First-principles data

[RPBE on r2SCAN+rVV10 geometries] Pca2_1 Hf0.5Zr0.5O2(111) ferroelectric capacitor with Rh(111) electrodes under short-circuit boundary conditions, 6 cation planes thick, ordered alloy, fcc Rh strained to fit the film, abrupt single-domain model, polarization counted from cubic fluorite, polarized from bottom to top, with one O vacancy just under cation plane 3 from the bottom (by its place in the cubic fluorite), on a site that is fourfold in the bulk, one per 45 Å², neutral cell (remark: not checked against measurements): vacancy formation energy (relative to O2 at 0 K, uncorrected) = 5.39 eV
[PBEsol on r2SCAN+rVV10 geometries] shorted FeCAP made of (001)-oriented Pca21 Hf0.5Zr0.5O2 and (111)-oriented, titanium-terminated TiN electrodes, 8 cation planes thick, ordered alloy, rock-salt TiN strained to fit the film, abrupt single-domain model, polarization counted from cubic fluorite, polarized from bottom to top, with one O vacancy in the outermost layer at the top interface, one per 79 Å², neutral cell (remark: not checked against measurements; the film became distorted at an interface): vacancy formation energy (relative to O2 at 0 K, uncorrected) = 5.22 eV